Calculated properties

| Formula | Symmetry | Method | Remark | Result |
|---|---|---|---|---|
| Li<sub>5</sub>Mn<sub>3</sub>Cr<sub>2</sub>O<sub>10</sub> | P-1 | r²SCAN+U shifted to the HSE06 gap | - | refractive index for 589 nm light polarised at an angle of 30° to the a-axis 2.16; refractive index n for 589 nm light polarised at 31° to the c axis 2.27; 589 nm refractive index along an indicatrix axis inclined at 31° to b 2.50 |
| YCoIn<sub>4</sub>Ga | P4/mmm | r²SCAN | - | 5p orbital population per In atom (occupied states) 2.0; occupied In 5p band centre relative to E<sub>F</sub> -3.54 eV; 4s orbital population per Ga atom (occupied states) 1.2; occupied Ga 4s band centre relative to E<sub>F</sub> -6.13 eV; 4p orbital population per Ga atom (occupied states) 2.1; occupied Ga 4p band centre relative to E<sub>F</sub> -3.01 eV |
| C<sub>10</sub>H<sub>14</sub>CrN<sub>2</sub>NaO<sub>8</sub> | C2/c | r²SCAN+rVV10 | - | magnitude of C<sub>Q</sub>(Cr) 8.06 MHz; highest NQR transition frequency for Cr 4.39 MHz; V<sub>zz</sub> at the N nucleus -7.85 ×10²¹ V/m²; asymmetry parameter η of the N EFG tensor 0.08; magnitude of C<sub>Q</sub>(N) 3.88 MHz; highest NQR transition frequency for N 2.99 MHz |
| SrCu(HF<sub>2</sub>)F<sub>4</sub> | P-1 | r²SCAN | - | ⟨q<sub>Bader</sub>⟩(Sr) 1.77 e; ⟨q<sub>Bader</sub>⟩(Cu) 1.59 e; ⟨q<sub>Bader</sub>⟩(H) 0.74 e; ⟨q<sub>Bader</sub>⟩(F) -0.68 e |
| TaCr<sub>2</sub> | Fd-3m | r²SCAN | - | V<sub>zz</sub> at the Ta nucleus 0.00 ×10²¹ V/m²; V<sub>zz</sub> at the Cr nucleus -1.68 ×10²¹ V/m²; asymmetry parameter η of the Cr EFG tensor 0.00; magnitude of C<sub>Q</sub>(Cr) 6.10 MHz; highest NQR transition frequency for Cr 3.05 MHz |
| CsAuP<sub>2</sub>S<sub>7</sub> | C2/c | r²SCAN with spin–orbit coupling | - | valence-band spin splitting 0.00 meV; coefficient α of the SOC-induced valence-band spin splitting 0.00 eV Å; spin-splitting energy ΔE (CB) 0.00 meV; conduction-band spin-splitting constant α 0.00 eV Å |
| ordered SiTe<sub>1.5</sub>S<sub>0.5</sub> | Cm | r²SCAN+rVV10 | - | electron effective mass 0.53 m0 |
| Cs<sub>6</sub>Au<sub>2</sub>ClF<sub>3</sub> | C2/m | r²SCAN+rVV10 | - | 5p orbital population per Cs atom (occupied states) 5.9; barycentre of the filled part of the Cs 5p band referenced to the valence band edge E<sub>v</sub> -9.09 eV; 5d orbital population per Au atom (occupied states) 9.9; barycentre of the filled part of the Au 5d band referenced to the valence band edge E<sub>v</sub> -2.68 eV; 3p orbital population per Cl atom (occupied states) 5.8; barycentre of the filled part of the Cl 3p band referenced to the valence band edge E<sub>v</sub> -3.59 eV |
| CsKMnI4 | P21/m | r²SCAN+U+rVV10 | - | electron effective mass 19.00 m0 |
| Zr<sub>5</sub>Ga | Cmmm | r²SCAN | metallic, and in good metals electrons carry most of the heat | B/G ratio 2.95; P-wave velocity V<sub>P</sub> 4.60 km s⁻¹; transverse sound velocity 2.22 km s⁻¹; average sound speed v<sub>avg</sub> 2.50 km s⁻¹; characteristic Debye temperature Θ 268 K; minimal lattice thermal conductivity (k<sub>min</sub>) 0.65 W/(m·K) |
| CaGeVO<sub>5</sub> | C2/c | HSE06 | - | calculated minimum direct energy gap 2.43 eV |
| TaNi<sub>4</sub>Ir | F-43m | r²SCAN | - | V<sub>zz</sub> at the Ta nucleus 0.00 ×10²¹ V/m²; V<sub>zz</sub> at the Ni nucleus 0.83 ×10²¹ V/m²; asymmetry parameter η of the Ni EFG tensor 0.00; magnitude of C<sub>Q</sub>(Ni) 3.25 MHz; highest NQR transition frequency for Ni 1.63 MHz; V<sub>zz</sub> at the Ir nucleus 0.00 ×10²¹ V/m² |